First-principles data

## VW3S4Te4 (space group P3m1)
LDA results
density of states within about 0.4 eV of the Fermi energy: 0.476 states/eV per atom
spin polarisation in the vicinity of the Fermi level: -1.02 %

## MnNi<sub>5</sub>Cu<sub>6</sub> intermetallic (space group Immm), at 9 GPa
r2SCAN+rVV10 results
density of states within about 0.4 eV of the Fermi energy: 0.815 states/eV per atom
spin polarisation in the vicinity of the Fermi level: -40.60 %
maximum spin magnetic moment on a single atom: 3.756 μB